* LaTe<sub>2</sub> in P4/nmm: DFT-r2SCAN total magnetic moment per atom 0.00 μB/atom
* Eu2ReC3H in Immm: DFT-r2SCAN total magnetic moment per atom 0.00 μB/atom
* SiH<sub>3</sub>Br in Cmc2<sub>1</sub>: PBE+D3 total magnetic moment per atom 0.00 μB/atom
* Rb<sub>5</sub>Pb<sub>2</sub>Cr<sub>4</sub>O<sub>8</sub> in Cm: r2SCAN+rVV10 (remark: the magnetic order is undecided) total magnetic moment per atom 0.42 μB/atom
* MnO<sub>2</sub> in Pbca: DFT-r2SCAN total magnetic moment per atom 0.00 μB/atom
* SrBi<sub>2</sub>O<sub>4</sub> in P4/mmm: r2SCAN+rVV10 total magnetic moment per atom 0.00 μB/atom
* Ni7O8 in P4/mmm: r2SCAN+U total magnetic moment per atom 0.00 μB/atom
* CuMnBr4 in I-4: DFT-HSE06 total magnetic moment per atom 0.67 μB/atom
* RaOs<sub>2</sub>O<sub>6</sub> in Cmcm: DFT-r2SCAN total magnetic moment per atom 0.00 μB/atom
* Rb3PdF5 in P4/mbm: r2SCAN+rVV10 total magnetic moment per atom 0.00 μB/atom
* LiTiSi2O6 in C2/c: r2SCAN+U (remark: the magnetic order is undecided) total magnetic moment per atom 0.10 μB/atom
* KSbO3 in Fd-3m: DFT-r2SCAN total magnetic moment per atom 0.00 μB/atom
* KAuS in P-6m2: HSEsol total magnetic moment per atom 0.00 μB/atom
* Na<sub>2</sub>MgI<sub>4</sub> in Pnma: DFT-r2SCAN total magnetic moment per atom 0.00 μB/atom
* LiHgMoO<sub>4</sub> in P-1: DFT-r2SCAN total magnetic moment per atom 0.00 μB/atom
* Ni<sub>5</sub>SbO<sub>8</sub> in Immm: r2SCAN+U (remark: the magnetic order is undecided) total magnetic moment per atom 0.07 μB/atom
* Tl<sub>7</sub>Mn<sub>2</sub>F<sub>11</sub> in Amm2: r2SCAN+U total magnetic moment per atom 0.00 μB/atom
* CsCaAs in P4/nmm: DFT-r2SCAN total magnetic moment per atom 0.00 μB/atom
* Cs3MnS4 in C2/c: r2SCAN+rVV10 total magnetic moment per atom 0.00 μB/atom
* Ca<sub>3</sub>BeON<sub>2</sub> in P4/mmm: DFT-r2SCAN total magnetic moment per atom 0.00 μB/atom
* (H3O)SiH3F2 in P1: r2SCAN+D4 total magnetic moment per atom 0.00 μB/atom
* orthorhombic B19 TiNi: DFT-r2SCAN total magnetic moment per atom 0.00 μB/atom
* sudburyite (PdSb) in P63/mmc: DFT-r2SCAN total magnetic moment per atom 0.00 μB/atom
* Cs2CaOsO6 in Fm-3m: DFT-PBE total magnetic moment per atom 0.00 μB/atom
* alpha-SrTa<sub>2</sub>O<sub>6</sub>: DFT-r2SCAN total magnetic moment per atom 0.00 μB/atom
* MnP-type RuAs: DFT-PBE total magnetic moment per atom 0.05 μB/atom
* Sr<sub>3</sub>Mn<sub>2</sub>N<sub>4</sub> in C2: r2SCAN+rVV10 total magnetic moment per atom 0.00 μB/atom
* Ba<sub>3</sub>AsI<sub>3</sub> in Pm-3m: DFT-r2SCAN total magnetic moment per atom 0.00 μB/atom
* RhPd<sub>3</sub> in Pm-3m: DFT-PBE total magnetic moment per atom 0.00 μB/atom
* Sc<sub>2</sub>RuB<sub>6</sub> in Pmma: DFT-PBE total magnetic moment per atom 0.00 μB/atom
* TlMgVO4 in P63: DFT-r2SCAN total magnetic moment per atom 0.00 μB/atom
* RuIr2B2 in R3m: DFT-r2SCAN total magnetic moment per atom 0.00 μB/atom